N2H4 on the (0001) face of hydroxylated hexagonal La2O3 with 10.0 OH/nm², adsorbed as the whole molecule, 0.83 per square nanometre
functional: r2SCAN+rVV10
remark: distant slab atoms move, so it may depend on the cell's size; one of several forms of this termination; the surface is metastable, as it has a lower form; a bond of the surface opens
shortest adsorbate–surface N–La distance: 2.74 Å
shortest donor-H-to-acceptor distance in N-H···O hydrogen bonds from the adsorbate: 1.91 Å
largest change in N–H bond distance upon adsorption: 0.016 Å
largest N-N bond length change upon adsorption: 0.006 Å